At the r2SCAN+rVV10 level, the band of the rock of CH2 bonded to C and Si (the higher in wavenumber of 2 such; one mode per cell) at the reacting site after the step O-H* + Si(nPr)(OMe)3 → O-Si(nPr)(OMe)2* + MeOH on amorphous SiO2 with 4.1 OH/nm² (A_cell = 1.5 nm²) (remark: one small patch, and a learned potential made the glass; the product may have lower forms) shows a participation of the named motion in the band of 19 %.
At the r2SCAN level, an O atom (bonded to 2 In and 1 Ga; 3.29 Å from the defect) at interstitial H (charge -1; as a hydroxyl; nearest metals Ga at 2.4 Å, Ga at 2.4 Å, In at 2.6 Å, In at 2.7 Å and In at 2.9 Å) in amorphous InGaZnO4 (cooled at 3 K/ps) (remark: such values missed their lab check; a learned potential made the glass; metals trap two of the electrons, and in HSE06 such forms are almost never as stable as charge +1) shows an electric quadrupole coupling constant C_Q of the O-17 nucleus of 5.49 MHz and a quadrupole asymmetry parameter η of 0.34.
According to HSE06 (partly with r2SCAN force constants) + T-matrix and Boltzmann transport, an Y substitutional in diamond cubic Si (off-centre Y configuration, q = +1, n_def = 1 × 10^20 cm^-3, phonon–electron scattering omitted) (remark: the same calculation in r2SCAN missed its lab check on dopants that give free carriers; rough, as its electronic state depends on the k-points) has a phonon thermal conductivity at 300 K with the defect's mass mismatch but unchanged force constants of 96.1 W m⁻¹ K⁻¹ and a κ_lat at 300 K with the defect modeled as a pure force-constant perturbation of 70.0 W m⁻¹ K⁻¹.
According to r2SCAN ΔSCF, B on Hf's site in monoclinic HfO2 (space group P21/c) (charge -1, atom: O with 3 Hf at 2.06 to 2.11 Å, 2.3 Å from the defect) (remark: such values missed their lab check) has an O 1s core-level shift relative to the same site in the perfect crystal of -1.02 eV, an O 1s BE shift referenced to the mean over O sites in the pristine host of -0.78 eV, an initial-state term of ΔEB(O 1s) (defective minus perfect crystal, same site) of -0.99 eV and a final-state term of the O 1s CLS (referenced to the equivalent site in the defect-free bulk) of -0.03 eV.
According to harmonic transition-state theory on r2SCAN+rVV10//rev-vdW-DF2, scission of surface-bound SiH2(CH3)2 into surface-bound SiH2CH3 and CH3 on Ru(0001) (remark: the same calculation in rev-vdW-DF2 missed its lab check on barriers; a bond is so stretched that an adsorbate may be little more than its pieces; it probably has a faster way to split; only an estimate, as no saddle converged; a reactant or product has no intact minimum) has a log10 kb (s⁻¹ per site, unit coverages) at 300 °C of 3.9.
At the r2SCAN level, CoTa2 (space group I4/mcm) (at the r2SCAN equilibrium geometry) shows a product of bulk resistivity and electron mean free path for current along a, with constant mean free path of 12.3 ×10⁻¹⁶ Ω m², a c-axis ρ₀λ figure of merit in the constant-mean-free-path approximation of 12.5 ×10⁻¹⁶ Ω m² and a resistivity times electron mean free path (same λ for all states, from the directional mean of the conductivity) of 12.4 ×10⁻¹⁶ Ω m².
According to ωB97M(2) with measured sublimation enthalpies, the reaction Mo((CH3)3CN)2Cl2(g) + 2 HCHO(g) → Mo(s) + 3/2 CH3C(CH2)CH3(g) + 2 HCN(g) + 2 CO(g) + 3 H2(g) + 2 HCl(g) (remark: the same calculation in ωB97M-V missed its lab check) has a ΔH_rxn(298 K) of 4.64 eV.